## GeRh3Y2 (No. 166)
r²SCAN with spin–orbit coupling results
remark: not checked against measurements
resistivity–mean free path product for transport along a, constant-λ approximation: 20.3 ×10⁻¹⁶ Ω m²
resistivity–mean free path product for transport along c, constant-λ approximation: 8.19 ×10⁻¹⁶ Ω m²
directionally averaged resistivity–mean free path product, constant-λ approximation: 13.6 ×10⁻¹⁶ Ω m²

## Heusler GeNi2Zn
TASK results
remark: not checked against measurements
ρ₀λ product (constant mean free path approximation): 7.18 ×10⁻¹⁶ Ω m²

## B2CoMo2 (No. 71), r²SCAN geometry, a < b < c setting
r²SCAN with spin–orbit coupling results
resistivity–mean free path product for transport along a, constant-λ approximation: 10.5 ×10⁻¹⁶ Ω m²
(ρ₀λ)_b, constant mean free path: 8.71 ×10⁻¹⁶ Ω m²
resistivity–mean free path product for transport along c, constant-λ approximation: 14.0 ×10⁻¹⁶ Ω m²
ρ×λ figure of merit (constant mean free path, from the isotropic average of the conductivity tensor): 10.7 ×10⁻¹⁶ Ω m²

## LuRhGe (Pnma), r2SCAN structure, axes b < a < c
DFT-HSE06 results
resistivity–mean free path product for transport along a, constant-λ approximation: 35.1 ×10⁻¹⁶ Ω m²
(ρ₀λ)_b, constant mean free path: 20.4 ×10⁻¹⁶ Ω m²
resistivity–mean free path product for transport along c, constant-λ approximation: 29.9 ×10⁻¹⁶ Ω m²
ρ×λ figure of merit (constant mean free path, from the isotropic average of the conductivity tensor): 27.1 ×10⁻¹⁶ Ω m²

## LiRhAl2 (Fm-3m), r2SCAN structure
LAK results
ρ₀λ product (constant mean free path approximation): 8.38 ×10⁻¹⁶ Ω m²

## BaSb3 (No. 12), crystal structure from r²SCAN, lattice constants ordered c < b < a
LAK results
remark: without dispersion, so weakly bound layers or chains may lie too far apart; its Fermi surface is small, so slight doping could change this greatly
ρ×λ figure of merit (constant mean free path, from the isotropic average of the conductivity tensor): 162 ×10⁻¹⁶ Ω m²

## Ga4Pt13Y6 (No. 229), at the r2SCAN equilibrium geometry
LAK results
ρ₀λ product (constant mean free path approximation): 29.9 ×10⁻¹⁶ Ω m²

## MgCuSn (F-43m), r2SCAN structure
DFT-PBEsol results
ρ₀λ product (constant mean free path approximation): 10.7 ×10⁻¹⁶ Ω m²

## CaGaSn (P63/mmc), r2SCAN structure
DFT-PBEsol results
resistivity–mean free path product for transport along a, constant-λ approximation: 74.2 ×10⁻¹⁶ Ω m²
resistivity–mean free path product for transport along c, constant-λ approximation: 65.9 ×10⁻¹⁶ Ω m²
ρ×λ figure of merit (constant mean free path, from the isotropic average of the conductivity tensor): 71.2 ×10⁻¹⁶ Ω m²

## Hf2Ga (I4/mcm), r2SCAN structure
DFT-PBEsol results
resistivity–mean free path product for transport along a, constant-λ approximation: 14.9 ×10⁻¹⁶ Ω m²
resistivity–mean free path product for transport along c, constant-λ approximation: 8.31 ×10⁻¹⁶ Ω m²
ρ×λ figure of merit (constant mean free path, from the isotropic average of the conductivity tensor): 11.8 ×10⁻¹⁶ Ω m²

## BaPdSb2 (No. 63), structure optimized with r2SCAN, axes chosen so that b > c > a
r²SCAN with spin–orbit coupling results
remark: without dispersion, so weakly bound layers or chains may lie too far apart
resistivity–mean free path product for transport along a, constant-λ approximation: 26.4 ×10⁻¹⁶ Ω m²
(ρ₀λ)_b, constant mean free path: 74.9 ×10⁻¹⁶ Ω m²
resistivity–mean free path product for transport along c, constant-λ approximation: 20.6 ×10⁻¹⁶ Ω m²
ρ×λ figure of merit (constant mean free path, from the isotropic average of the conductivity tensor): 30.1 ×10⁻¹⁶ Ω m²

## β-MgPd3 (No. 221), at the r2SCAN equilibrium geometry
r²SCAN with spin–orbit coupling results
ρ₀λ product (constant mean free path approximation): 8.46 ×10⁻¹⁶ Ω m²

## PTi2 (No. 189), at the r2SCAN equilibrium geometry
DFT-r2SCAN results
resistivity–mean free path product for transport along a, constant-λ approximation: 19.7 ×10⁻¹⁶ Ω m²
resistivity–mean free path product for transport along c, constant-λ approximation: 22.4 ×10⁻¹⁶ Ω m²
ρ×λ figure of merit (constant mean free path, from the isotropic average of the conductivity tensor): 20.5 ×10⁻¹⁶ Ω m²

## CaNiH3 (Pm-3m), r2SCAN structure
LAK results
ρ₀λ product (constant mean free path approximation): 13.4 ×10⁻¹⁶ Ω m²

## CuGeTi (No. 62), r2SCAN-relaxed structure, b < a < c
r²SCAN with spin–orbit coupling results
resistivity–mean free path product for transport along a, constant-λ approximation: 13.6 ×10⁻¹⁶ Ω m²
(ρ₀λ)_b, constant mean free path: 25.6 ×10⁻¹⁶ Ω m²
resistivity–mean free path product for transport along c, constant-λ approximation: 24.5 ×10⁻¹⁶ Ω m²
ρ×λ figure of merit (constant mean free path, from the isotropic average of the conductivity tensor): 19.5 ×10⁻¹⁶ Ω m²

## CaGe2 (P63mc), r2SCAN structure
DFT-r2SCAN results
resistivity–mean free path product for transport along a, constant-λ approximation: 102 ×10⁻¹⁶ Ω m²
resistivity–mean free path product for transport along c, constant-λ approximation: 139 ×10⁻¹⁶ Ω m²
ρ×λ figure of merit (constant mean free path, from the isotropic average of the conductivity tensor): 112 ×10⁻¹⁶ Ω m²

## Be3Ta (No. 166), at the r2SCAN equilibrium geometry
DFT-HSE06 results
resistivity–mean free path product for transport along a, constant-λ approximation: 17.5 ×10⁻¹⁶ Ω m²
resistivity–mean free path product for transport along c, constant-λ approximation: 21.8 ×10⁻¹⁶ Ω m²
ρ×λ figure of merit (constant mean free path, from the isotropic average of the conductivity tensor): 18.7 ×10⁻¹⁶ Ω m²

## fcc rhodium
RPBE results
remark: not checked against measurements
ρ₀λ product (constant mean free path approximation): 3.31 ×10⁻¹⁶ Ω m²

## AgCa (No. 63), structure optimized with r2SCAN, axes chosen so that b > c > a
DFT-HSE06 results
resistivity–mean free path product for transport along a, constant-λ approximation: 18.0 ×10⁻¹⁶ Ω m²
(ρ₀λ)_b, constant mean free path: 15.1 ×10⁻¹⁶ Ω m²
resistivity–mean free path product for transport along c, constant-λ approximation: 10.2 ×10⁻¹⁶ Ω m²
ρ×λ figure of merit (constant mean free path, from the isotropic average of the conductivity tensor): 13.7 ×10⁻¹⁶ Ω m²

## dinickel boride (Ni2B) (No. 140)
DFT-PBEsol results
remark: not checked against measurements
resistivity–mean free path product for transport along a, constant-λ approximation: 9.18 ×10⁻¹⁶ Ω m²
resistivity–mean free path product for transport along c, constant-λ approximation: 5.84 ×10⁻¹⁶ Ω m²
directionally averaged resistivity–mean free path product, constant-λ approximation: 7.71 ×10⁻¹⁶ Ω m²

## germanium triphosphide (GeP3) (No. 166), at the r2SCAN equilibrium geometry
DFT-r2SCAN results
resistivity–mean free path product for transport along a, constant-λ approximation: 26.2 ×10⁻¹⁶ Ω m²
resistivity–mean free path product for transport along c, constant-λ approximation: 16.5 ×10⁻¹⁶ Ω m²
ρ×λ figure of merit (constant mean free path, from the isotropic average of the conductivity tensor): 21.9 ×10⁻¹⁶ Ω m²

## Ag2MgZn (No. 225), at the r2SCAN equilibrium geometry
DFT-HSE06 results
ρ₀λ product (constant mean free path approximation): 8.77 ×10⁻¹⁶ Ω m²

## Sr3Al2Si2 (Immm), r2SCAN structure, axes a < b < c
DFT-HSE06 results
resistivity–mean free path product for transport along a, constant-λ approximation: 25.5 ×10⁻¹⁶ Ω m²
(ρ₀λ)_b, constant mean free path: 36.4 ×10⁻¹⁶ Ω m²
resistivity–mean free path product for transport along c, constant-λ approximation: 435 ×10⁻¹⁶ Ω m²
ρ×λ figure of merit (constant mean free path, from the isotropic average of the conductivity tensor): 43.5 ×10⁻¹⁶ Ω m²

## hafnium diantimonide (HfSb2) (No. 129), at the r2SCAN equilibrium geometry
r²SCAN with spin–orbit coupling results
resistivity–mean free path product for transport along a, constant-λ approximation: 15.5 ×10⁻¹⁶ Ω m²
resistivity–mean free path product for transport along c, constant-λ approximation: 71.2 ×10⁻¹⁶ Ω m²
ρ×λ figure of merit (constant mean free path, from the isotropic average of the conductivity tensor): 21.0 ×10⁻¹⁶ Ω m²

## Ti3AlC (Pm-3m), r2SCAN structure
DFT-HSE06 results
remark: the lattice has imaginary phonons at 295 K in one or more functionals
ρ₀λ product (constant mean free path approximation): 16.7 ×10⁻¹⁶ Ω m²

## half-Heusler MgPtSb (F-43m)
DFT-HSE06 results
remark: not checked against measurements
ρ₀λ product (constant mean free path approximation): 11.4 ×10⁻¹⁶ Ω m²

## Al3LaNi2 (No. 63), crystal structure from r²SCAN, lattice constants ordered c < b < a
LAK results
resistivity–mean free path product for transport along a, constant-λ approximation: 15.7 ×10⁻¹⁶ Ω m²
(ρ₀λ)_b, constant mean free path: 21.3 ×10⁻¹⁶ Ω m²
resistivity–mean free path product for transport along c, constant-λ approximation: 25.8 ×10⁻¹⁶ Ω m²
ρ×λ figure of merit (constant mean free path, from the isotropic average of the conductivity tensor): 20.1 ×10⁻¹⁶ Ω m²

## CoGa3 (No. 136), at the r2SCAN equilibrium geometry
LAK results
resistivity–mean free path product for transport along a, constant-λ approximation: 35.8 ×10⁻¹⁶ Ω m²
resistivity–mean free path product for transport along c, constant-λ approximation: 31.8 ×10⁻¹⁶ Ω m²
ρ×λ figure of merit (constant mean free path, from the isotropic average of the conductivity tensor): 34.4 ×10⁻¹⁶ Ω m²

## B4Cl5La4 (No. 12), r2SCAN-relaxed structure, b < c < a
DFT-r2SCAN results
ρ×λ figure of merit (constant mean free path, from the isotropic average of the conductivity tensor): 99.7 ×10⁻¹⁶ Ω m²

## B2 MgAu (Pm-3m), r2SCAN structure
DFT-r2SCAN results
ρ₀λ product (constant mean free path approximation): 8.79 ×10⁻¹⁶ Ω m²

## beta-NbPt3, r²SCAN geometry, a < b < c setting
r²SCAN with spin–orbit coupling results
ρ×λ figure of merit (constant mean free path, from the isotropic average of the conductivity tensor): 27.2 ×10⁻¹⁶ Ω m²

## Lu3Pt4 (No. 148), at the r2SCAN equilibrium geometry
DFT-r2SCAN results
resistivity–mean free path product for transport along a, constant-λ approximation: 25.9 ×10⁻¹⁶ Ω m²
resistivity–mean free path product for transport along c, constant-λ approximation: 22.3 ×10⁻¹⁶ Ω m²
ρ×λ figure of merit (constant mean free path, from the isotropic average of the conductivity tensor): 24.6 ×10⁻¹⁶ Ω m²